First-principles data

## Nb (columbium) (space group Im-3m, cubic), pure shear stress on the (110) plane in the [1-10] direction
r²SCAN results
interatomic distance of the Nb-Nb neighbours stretched most by the load at 0% strain in shear: 3.303 Å
interatomic distance of the Nb-Nb neighbours stretched most by the load at 1.4% strain in shear: 3.326 Å
interatomic distance of the Nb-Nb neighbours stretched most by the load at 3.5% strain in shear: 3.359 Å